compound; space group; system; functional; remark; result
polar orthorhombic (Pca21) ZrO2 with Al on 6.25% of the cation sites, Si on 3.12% of the cation sites and compensating vacancies on 1.56% of the O sites; -; stress-free, one quasi-random Zr29Al2SiO63 cell; HSE; "not checked against measurements; the polar phase is strongly distorted"; "Hill bulk modulus, B_H 182 GPa; shear modulus (Voigt–Reuss–Hill average) 72 GPa"
Hf; P63/mmc; He interstitial at the (0001) I2 stacking fault; RPBE on r2SCAN geometries; not checked against measurements; minimum segregation energy over the fault sites (E_seg < 0 when bound) -0.324 eV
gas-phase reaction Al(MeCp)I2 → Al(MeCp)I + I; -; -; optB88-vdW//PBE0-D3(BJ); not checked against measurements; enthalpy of reaction at 298 K 288.6 kJ/mol
wurtzite GaN; P63mc; Sn on Ga's site, charge +1, no free-carrier scattering, 1e20 defects/cm³, averaged over directions; HSE06 (partly with r2SCAN force constants) + T-matrix and Boltzmann transport; "the same calculation in r2SCAN missed its lab check on dopants that give free carriers; the defect's scattering is probably a little low"; "κ_L (300 K, boundary MFP 20 nm) 18.4 W m-1 K-1; κ_L (300 K, boundary MFP 100 nm) 44.7 W m-1 K-1; κ_L (300 K, boundary MFP 1000 nm) 92.6 W m-1 K-1"
Be-doped polar orthorhombic HfO2 (Pca2₁) with Be on 6.25% of cation sites and charge-compensating vacancies on 3.12% of O sites; -; stress-free, one quasi-random Hf30Be2O62 cell; DFT-LDA; not checked against measurements; "lattice parameter a 5.158 angstrom; b-axis length 4.989 angstrom; c 5.004 angstrom"
wurtzite AlN with La on 16.7% of the cation sites; -; (0001) film at +3% biaxial strain, one quasi-random Al40La8N48 cell, uniform polarization reversal through the layered hexagonal structure; r²SCAN; not checked against measurements; "ΔE_sw (switching barrier) 300.5 meV per formula unit; energy difference between the reversed and initial states at fixed dopant positions 8.2 meV per formula unit; ferroelectric polarization P_s along c, half of the total reversal 2P_s 109.7 μC cm⁻²"
amorphous oxide with a metal composition of In:Ga:Zn = 5:1:3; -; "In atom (bonded to 6 O; 3.21 Å from the defect) at interstitial H (charge +1; as a hydroxyl; nearest metals Zn at 2.3 Å, In at 2.6 Å, In at 2.7 Å, In at 2.8 Å and In at 2.9 Å)"; r²SCAN; "such values missed their lab check, which had only other elements; a learned potential made the glass"; "QCC C_Q for In-115 225 MHz; EFG tensor asymmetry 0.70"
low-density amorphous structure of InGaZnO4 at 5.53 grams per cubic centimetre; -; "O atom (neighbours In at 2.05 Å (which has 4 O), In at 2.21 Å (5 O), In at 2.22 Å (5 O); 3.24 Å from the defect) at an O vacancy (charge +1; the missing O was bonded to 1 In, 1 Ga and 1 Zn; nearest metals Ga at 1.9 Å, In at 2.1 Å, Zn at 2.7 Å, Zn at 2.8 Å and Zn at 3.4 Å)"; HSE06 on r2SCAN geometries; "a learned potential made the glass; it may ionize in a larger cell; this form is never the stable one in HSE06"; "s-orbital spin population in the atom's PAW sphere 0.005 electrons; p-projected spin density integrated over the atomic PAW sphere 0.053 electrons"